Computed values

Cu₂CdO₄ in I4₁/a, No. 88, +3% (001) biaxial strain, out-of-plane dimension fixed; WC; computed smallest direct gap: 0.251 eV
PdSnS in Pca2₁, No. 29; DFT-PBEsol (remark: doubtful: the gap is so narrow that the bands may be crossed or inverted); computed smallest direct gap: 0.325 eV
rutile SnO2 in P42/mnm, +1.6% uniaxial strain along [110]; hybrid DFT (HSE06); computed smallest direct gap: 2.833 eV; energy relative to the unstrained cell: 3.399 meV/atom; uniaxial stress, positive in tension: 5.539 GPa; vs experimental value: unstrained SnO2 (P42/mnm): band gap = 3.5 eV (approximate)
Sc4N2Te3 in Pnma, +3% uniaxial strain along [100], other dimensions held; r²SCANh; computed smallest direct gap: 1.822 eV
ScSeF in Pmmn, No. 59; TASK; computed smallest direct gap: 2.223 eV
Mg₂AgF₅ in Cmcm, No. 63, biaxially strained by +1% in the (001) plane; hybrid DFT (HSE06); computed smallest direct gap: 4.329 eV; energy relative to the unstrained cell: 1.008 meV/atom; mean in-plane stress, positive in tension: 1.262 GPa
SnTiBr₆ in C2/m, No. 12; TASK; computed smallest direct gap: 1.112 eV
CsAuC₂ in P4₂/mmc, No. 131; evGW0@r²SCAN; computed smallest direct gap: 3.601 eV
Pb₄STe₃ in R3̄m, No. 166, biaxially strained by +3% in the (0001) plane; hybrid DFT (HSE06); computed smallest direct gap: 0.878 eV
In4AlP3As2 in I-4m2, on the lattice of In4AlP3Sb2; hybrid DFT (HSE06); computed smallest direct gap: 0.812 eV
In₂Ga₃As₄Sb in R3m, No. 160, keeping the In₂Ga₃P₄Sb lattice; DFT (r2SCAN) (remark: doubtful: the gap is so narrow that the bands may be crossed or inverted); computed smallest direct gap: 0.087 eV
C20Br14N4 in P-1, at 3 GPa; MGGAC; computed smallest direct gap: 1.559 eV
KCN₅O₂ in Cc, No. 9; evGW0@PBEsol; computed smallest direct gap: 6.846 eV
ZnAl2O4 spinel in Fd-3m, +1% uniaxial strain along [110]; DFT (r2SCAN); computed smallest direct gap: 4.704 eV
Cu₄ZrS₄ in I4̄2m, No. 121; DFT-PBEsol; computed smallest direct gap: 1.661 eV
Ba₄Au₂BiP in Pmmm, No. 47; DFT-PBEsol (remark: doubtful: the gap is so narrow that the bands may be crossed or inverted); computed smallest direct gap: 0.494 eV